{"compound": "ZrMo₅", "space_group": "Cmmm, No. 65", "method": "GGA-PBEsol", "remark": "without LO-TO splitting", "top optical phonon [cm⁻¹]": 261}
{"compound": "V₈Al", "space_group": "Immm, No. 71", "method": "SevenNet-0 (machine-learned potential)", "remark": "without LO-TO splitting", "top optical phonon [cm⁻¹]": 272}
{"compound": "Hf₆P₂As", "space_group": "P6̄2m, No. 189", "method": "PET-OMat-S (machine-learned potential)", "remark": "without LO-TO splitting", "top optical phonon [cm⁻¹]": 281}
{"compound": "GeSeTe", "system": "2D form, biaxially strained in plane by -1%", "method": "SOGGA", "remark": "without LO-TO splitting", "top optical phonon [cm⁻¹]": 260}
{"compound": "LaMoO4", "space_group": "I41/amd", "method": "GGA-PBEsol", "remark": "without LO-TO splitting", "top optical phonon [cm⁻¹]": 834}
{"compound": "Cs₃SF", "space_group": "Pm3̄m, No. 221", "method": "SevenNet-l3i5 (machine-learned potential)", "remark": "without LO-TO splitting", "top optical phonon [cm⁻¹]": 146}
{"compound": "Ti₂CrAg", "space_group": "P4/mmm, No. 123", "method": "MACE-MPA-0 (machine-learned potential)", "remark": "doubtful: it relaxed to a cell whose proportions differ from the given one's by over 8%; without LO-TO splitting", "top optical phonon [cm⁻¹]": 234}
{"compound": "Pb₆Se₅Te", "space_group": "P3̄m1, No. 164", "method": "PET-OMAD-S (machine-learned potential)", "remark": "without LO-TO splitting", "top optical phonon [cm⁻¹]": 145}
{"compound": "MgHg₅S₆", "space_group": "C222, No. 21", "method": "r2SCAN meta-GGA", "remark": "without LO-TO splitting", "top optical phonon [cm⁻¹]": 340}
{"compound": "Ti2MoGe2Si4", "space_group": "C222", "method": "PET-OMAD-S (machine-learned potential)", "remark": "without LO-TO splitting", "top optical phonon [cm⁻¹]": 391}
{"compound": "NaZnCoH₆", "space_group": "P312, No. 149", "method": "r2SCAN meta-GGA", "remark": "without LO-TO splitting", "top optical phonon [cm⁻¹]": 1901}
{"compound": "CsZn₄N₂As", "space_group": "P4/mmm, No. 123", "method": "PET-OMat-S (machine-learned potential)", "remark": "without LO-TO splitting", "top optical phonon [cm⁻¹]": 372}
{"compound": "Ag₃Cu₂NiIn₂", "space_group": "R3m, No. 160", "method": "SevenNet-l3i5 (machine-learned potential)", "remark": "without LO-TO splitting", "top optical phonon [cm⁻¹]": 192}
{"compound": "Cs₂GeCl₅Br", "space_group": "I4mm, No. 107", "method": "PET-OMAD-S (machine-learned potential)", "remark": "without LO-TO splitting", "top optical phonon [cm⁻¹]": 297}
{"compound": "MgMoN2", "space_group": "R-3m", "method": "GGA-PBEsol", "remark": "without LO-TO splitting", "top optical phonon [cm⁻¹]": 691}
{"compound": "LaAg₂InO₂Se₂", "space_group": "P4mm, No. 99", "method": "GGA-PBEsol", "remark": "without LO-TO splitting", "top optical phonon [cm⁻¹]": 436}
{"compound": "RbB3S5", "space_group": "P1", "method": "PET-OMat-S (machine-learned potential)", "remark": "without LO-TO splitting", "top optical phonon [cm⁻¹]": 943}
{"compound": "Ba₂BiTaO₆", "space_group": "C2/m, No. 12", "method": "GGA-PBEsol", "remark": "without LO-TO splitting", "top optical phonon [cm⁻¹]": 761}
{"compound": "Sn₅Mg₂Se₃Te₄", "space_group": "Imm2, No. 44", "method": "PET-OMAD-S (machine-learned potential)", "remark": "without LO-TO splitting", "top optical phonon [cm⁻¹]": 233}
{"compound": "BeHg3Se2Te2", "space_group": "Pmm2", "method": "PET-MAD-S 1.6 (machine-learned potential)", "remark": "without LO-TO splitting", "top optical phonon [cm⁻¹]": 429}
{"compound": "HgAsP", "space_group": "R3m, No. 160", "method": "SevenNet-0 (machine-learned potential)", "remark": "doubtful: it relaxed to a cell whose proportions differ from the given one's by over 8%; without LO-TO splitting", "top optical phonon [cm⁻¹]": 302}
{"compound": "NbV₅", "space_group": "Cmmm, No. 65", "method": "MACE-MPA-0 (machine-learned potential)", "remark": "without LO-TO splitting", "top optical phonon [cm⁻¹]": 265}
{"compound": "YTaO₄", "space_group": "P4̄m2, No. 115", "system": "at 10 GPa", "method": "GGA-PBEsol", "remark": "without LO-TO splitting", "top optical phonon [cm⁻¹]": 705, "experiment": "YTaO4 (M fergusonite (monoclinic)) at ambient pressure: highest zone-centre phonon 825 cm⁻¹ (Raman-active modes only, Raman spectroscopy)"}
{"compound": "TaPdCuIn", "space_group": "F4̄3m, No. 216", "method": "GGA-PBEsol", "remark": "without LO-TO splitting", "top optical phonon [cm⁻¹]": 172}
{"compound": "RuIr₂Ge", "space_group": "Fm3̄m, No. 225", "method": "GGA-PBEsol", "remark": "without LO-TO splitting", "top optical phonon [cm⁻¹]": 170}
{"compound": "C₁₀H₉NO₂", "space_group": "P2₁, No. 4", "method": "rVV10", "remark": "without LO-TO splitting", "top optical phonon [cm⁻¹]": 3124}
{"compound": "Ca₅PdAu₄", "space_group": "P4/mmm, No. 123", "method": "PET-OMAD-S (machine-learned potential)", "remark": "without LO-TO splitting", "top optical phonon [cm⁻¹]": 223}
{"compound": "TiTa₃Nb₂Ru₆", "space_group": "P4mm, No. 99", "method": "GGA-PBEsol", "remark": "without LO-TO splitting", "top optical phonon [cm⁻¹]": 284}
{"compound": "C₆H₄S₄", "space_group": "P2₁/c, No. 14", "system": "at 6 GPa", "method": "r2SCAN+D3(BJ)", "remark": "without LO-TO splitting", "top optical phonon [cm⁻¹]": 3267}
{"compound": "MnPt2Sb", "space_group": "Fm-3m", "method": "r2SCAN meta-GGA", "remark": "without LO-TO splitting", "top optical phonon [cm⁻¹]": 172}
{"compound": "ScHf₂Ru₉", "space_group": "R3̄m, No. 166", "method": "MACE-MPA-0 (machine-learned potential)", "remark": "without LO-TO splitting", "top optical phonon [cm⁻¹]": 291}
{"compound": "AuAg₄Zn₄", "space_group": "I4/mmm, No. 139", "method": "MACE-MPA-0 (machine-learned potential)", "remark": "doubtful: it relaxed to a cell whose proportions differ from the given one's by over 8%; without LO-TO splitting", "top optical phonon [cm⁻¹]": 148}